Computed values

compound; system; theory; remark; infrared band strength per cell for out-of-plane polarisation [km/mol]
α-cristobalite SiO2(101) slab bearing 4.9 single silanols (≡Si-OH) per square nanometer of surface; "band of the Si-O stretch of O bonded to Hf and Si (mixed with the Hf-O stretch of O bonded to Hf and Si; one mode per cell) at the reacting site after the step Hf-O-H* + Hf(NMe2)4 → Hf-O-Hf(NMe2)3* + HNMe2 (earlier: HfCl4 binds at O-H and loses Cl as HCl, then H2O replaces the grafted group's Cl with OH, releasing HCl (three times)), 1.6 nm² per periodic cell"; r2SCAN+rVV10; "not checked against measurements; the product may have lower forms"; 290
clean Si(111)-2×2 with adatoms; band of the bend of SiH bonded to three Si (2 modes per cell) at the reacting site after the step AsH3(g) → AsH2* + H* (at an adatom and the nearest rest atom (bare Si and bare Si)), 1.5 nm² per periodic cell; rev-vdW-DF2; "not checked against measurements; the product may have lower forms"; 0.0
(0001) face of beta-Si3N4 carrying 6.0 NH2 sites and 6.0 NH sites per nm²; band of the Hf-N stretch of N bonded to two C and Hf (one mode per cell) at the reacting site before the step N-Hf(NH2)(NEtMe)2* + NH3 → N-Hf(NH2)2(NEtMe)* + HNEtMe (earlier: Hf(NEtMe)4 binds at N-H and loses NEtMe as HNEtMe, then NH3 replaces the grafted group's NEtMe with NH2, releasing HNEtMe), 1.5 nm² per periodic cell; r2SCAN+rVV10; "not checked against measurements; less sure, as it couples to atoms that were held"; 0.0